First-principles data

At the LAK with a full core hole on r²SCAN geometries level, the O atom (of those within 4 Å) whose 1s level changes most at an O vacancy (charge 0) in amorphous In-Ga-Zn oxide (In:Ga:Zn = 4:1:1) (remark: such values missed their lab check; a learned potential made the glass; some sites may ionize in a larger cell; some sites aren't minima in HSE06; some sites include a lasting rearrangement of the glass) shows a 1σ(ΔE_centroid) for O K-edge absorption over 25 sites of 0.18 eV, a site-averaged oxygen K-edge X-ray absorption centroid shift (4 sites bonded to 2 indium and 1 gallium atoms, each referenced to the same atom without the defect) of -0.19 eV, a site-averaged oxygen K-edge X-ray absorption centroid shift (3 sites bonded to 2 indium and 1 zinc atoms, each referenced to the same atom without the defect) of 0.03 eV, a per-atom defect-induced shift of the O K-edge centroid, averaged over the 3 O sites coordinated by 3 In of -0.15 eV, a site-averaged oxygen K-edge X-ray absorption centroid shift (3 sites bonded to 3 indium and 1 zinc atoms, each referenced to the same atom without the defect) of 0.01 eV and a per-atom defect-induced shift of the O K-edge centroid, averaged over the 6 O sites coordinated by 4 In of -0.20 eV.
At the r²SCAN level, the recoil ejection of HCl from the surface of OH-terminated a-Al2O3, reconstructed, then dosed with HCl at 7.2 nm⁻² (outward-normal kick to the whole HCl, not covalently bound to the surface, Cl topmost, 1.11 nm² surface cell at 0 K) (remark: a learned potential made the glass) shows an intragroup Cl-H bond length before the kick of 1.30 Å, a H-Cl distance at its nearest contact with the surface (before the kick) of 2.18 Å, a net Bader charge on the group before the kick of -0.01 e and an atoms-in-molecules (AIM) charge on the kicked Cl before the impulse of -0.42 e.
According to RPBE//r²SCAN+rVV10, the etch step CH2F2(g) → CH2F (on 1 O and 1 Sr) + F (on 2 Sr), with the surface's Ti-O and Sr-O parted (CH2F2 breaking its C-F bond) on clean SrO-terminated (001) surface of tetragonal SrTiO3 (1.21 nm² slab cell) (remark: not checked against measurements) has an energy of adsorption before the reaction step (negative if bound) of -0.08 eV and an E(product) − E(separated reactants) of -2.06 eV.
According to DD-PBE0 on HSE06 geometries, Ti on Hf's site next to Y on Hf's site in HfZrO4 in Pc (polar orthorhombic phase, Hf and Zr in alternate (001) planes, charge 0, spin 1/2, about C1 symmetry, nucleus: Hf with 7 O at 2.09 to 2.21 Å, 2.13 Å from the atom with the most spin) (remark: hardly checked against measurements for such a metal; a lower, rearranged state exists; the isotropic part lacks core polarization) has a Hf-177 isotropic HFCC of -16.3 MHz and an axial part (A∥ − A_iso)/2 of the ¹⁷⁷Hf hyperfine tensor of -0.47 MHz.
At the HSE06-D3(BJ)//r²SCAN+rVV10 level, the ligand transfer Cl* + Htfac → tfac* + HCl (tfac = trifluoroacetylacetonate), which hands tfac to a top Cu atom (originally bonded to 3 Cl) on CuCl(110) (1.60 nm² cell) (remark: r2SCAN+rVV10 missed its lab check on barriers; includes a rearrangement after desorption; no saddle was found; the whole slab distorted, so it may not be the real surface) shows an overall barrier including desorption (largest rise from any state to a later one) of 2.41 eV.
At the r²SCAN on PBEsol geometries level, a random distribution of Cl on the Al sublattice of tetragonal Ru2Al3 in I4/mmm (6.0 defects per 100 lattice sites, i.e. 10% of the Al sublattice) shows a rough proportion of the projected density of states (PDOS) at the Fermi energy due to aluminum of 8 %, a rough proportion of the projected density of states (PDOS) at the Fermi energy due to ruthenium of 87 % and a rough proportion of the projected density of states (PDOS) at the Fermi energy due to chlorine of 5 %.
According to HSE06 (relaxed in HSE06) + transition-state theory with r²SCAN prefactors, O-vacancy defect in a-In-Ga-Zn-O of metal composition In:Ga:Zn = 3:1:1 (atomic) (structure 2, 168 atoms per cell) (remark: a learned potential made the glass; not checked against measurements) has a log10 of the Arrhenius prefactor of the diffusivity in cm²/s for charge +2 between 100 and 400 °C of -2.0.
At the HSE06 level, an As vacancy near the heterointerface of In0.5Ga0.5As grown pseudomorphically on InP(001) (In0.5Ga0.5As side of interface 2, d = 9.6 Å, NN = 2 Ga + 2 In) (remark: one site in one model; this method missed its lab check) shows a 69Ga isotropic hyperfine interaction at the main spin-bearing atom, charge state 0 of 1970.1 MHz.
According to RPBE, C diffusion along the Σ5 (210)[001] symmetric tilt grain boundary in fcc Ir (remark: the same calculation in r2SCAN missed its lab check) has an interstitial C migration energy along [001] of 0.79 eV and an interstitial C migration energy along [1-20] of 1.32 eV.
According to HSE06-D3(BJ)//r²SCAN+rVV10, the reaction NH3(g) → NH2* + H* (dissociative adsorption) at two top atoms that face each other across a trough (bare Si and bare Si) on otherwise H-covered Si(110) (1.25 nm² cell) (remark: r2SCAN+rVV10 missed its lab check on barriers) has an activation barrier from the adsorbed state of 0.28 eV, a ΔE‡ measured from the infinitely separated reactants of -1.40 eV and an activation energy of the reverse reaction of 1.05 eV.
According to r²SCAN+rVV10, (B, F) co-doped rutile TiO2 with 1 B replacing Ti and 1 F replacing O in 16 formula units (stress-free P1 cell, most stable atomic arrangement found, axes from the ideal rutile unit cell (a ≤ b)) (remark: not checked against measurements; the rutile cell can't hold a distortion that may lower it; the cell is polar, so this may be a frozen ferroelectric's response; undoped rutile TiO2 comes out much too soft; includes local shifts around the defects) has a polarization P from ionic displacements and formal charges of 16.2 μC/cm2.
At the r²SCAN on HSE06 geometries level, a Hf substitutional on Ge neighboring a Si substitutional on Ge in hexagonal germanium dioxide (charge +1, spin 1/2, about C1 symmetry, nucleus: O with 1 Si at 1.69 Å and 1 Hf at 2.10 Å, with the most spin) (remark: HSE06, which gave the structure, may spread the hole too far) shows a ¹⁷O quadrupolar coupling constant CQ of -8.68 MHz and a N↑ − N↓ in the atom's Voronoi cell of 0.573 electrons.